Calculated properties

Y2GaTe (space group R-3m) | HSE06 (remark: doubtful: it includes the strain energy of another functional's geometry) | formation energy from the elements -1.11 eV/atom
CaTcF6 (space group #225) | r²SCAN | formation energy from the elements -2.89 eV/atom